DFT results

alpha-Cu$_3$V$_2$O$_8$ / HSE / magnitude of the largest Cu magnetic moment within atomic spheres 0.76 μ_B
Tl2NiBr6 (Fm-3m) / HSE / magnitude of the largest Ni magnetic moment within atomic spheres 0.79 μ_B
Sr$_2$Cr$_2$F$_{10}$·H$_2$O (Cmce, #64) / HSE / magnitude of the largest Cr magnetic moment within atomic spheres 2.42 μ_B
K2ReF8 (Pnma) / HSE / magnitude of the largest Re magnetic moment within atomic spheres 0.51 μ_B
Ga1 S5 Sr2 Zr1 (Cmc2$_1$, #36) / HSE / magnitude of the largest Zr magnetic moment within atomic spheres 0.35 μ_B
Co1 F4 Ra1 (P2$_1$, #4) / HSE / magnitude of the largest Co magnetic moment within atomic spheres 2.62 μ_B
Cr1 F8 Sc2 (C2/m, #12) / HSE / magnitude of the largest Cr magnetic moment within atomic spheres 3.10 μ_B
Bi1 S8 Ti4 (C2, #5) / HSE / magnitude of the largest Ti magnetic moment within atomic spheres 0.66 μ_B